DFT results

Within r2SCAN+rVV10, a surface Hf atom (bonded to 5 O, and to N of the adsorbate; 0.8 Å below the adsorbate-free surface's top heavy atom) beside reacted SiH(NMe2)3 (split into C4H13N2Si (on Hf and O) and C2H6N (on Hf)) on bare monoclinic-phase HfO₂ (001) substrate (coverage 0.95 per nm²) (remark: the surface is metastable, as it has a lower form; other products may be lower) is found to have a shortest bond length Hf-O of 2.02 Å, a longest bond length Hf-O of 2.25 Å and a bond length Hf-N (to the adsorbate) of 2.39 Å.